First-principles data

A surface Hf atom (bonded to 3 O and 4 F, and to O of the adsorbate; 2.1 Å below the adsorbate-free surface's top heavy atom) beside intact adsorbed CF3COOH on fluorinated monoclinic HfO2(-111), with 18.3 F per nm² (coverage 0.76 per nm²) was studied in PBEsol ΔSCF on r2SCAN+rVV10 geometries (remark: its lab check passed, but had no case like this; the surface is metastable, as it has a lower form; a bond of the surface opens; less sure for a transition metal in a compound), where its XPS chemical shift of Hf 4f7/2 from the substrate component equals 1.02 eV.